First-principles data

| Formula | Case | Theory | Remark | Log10 of the rate constant of crossing the barrier in s⁻¹ (from the adsorbed state, 100 °C) | Log10 of the rate constant of crossing the barrier in s⁻¹ (from the adsorbed state, 200 °C) | Log10 of the rate constant of crossing the barrier in s⁻¹ (from the adsorbed state, 300 °C) | Log10 of the rate constant of crossing the barrier in s⁻¹ (from the adsorbed state, 400 °C) |
|---|---|---|---|---|---|---|---|
| OH-covered a-SiO2 with 4.1 OH nm⁻² | reaction O-H* + Hf(NEtMe)4 → O-Hf(NEtMe)3* + HNEtMe (first ligand exchange), in-plane supercell area 1.45 nm² | transition-state theory on ωB97M-V//r²SCAN+rVV10 | r2SCAN+rVV10 missed its lab check on barriers; a barrierless path may exist; a lower path may exist; one patch of a glass that a learned potential made | 10.6 | 11.0 | 11.3 | 11.5 |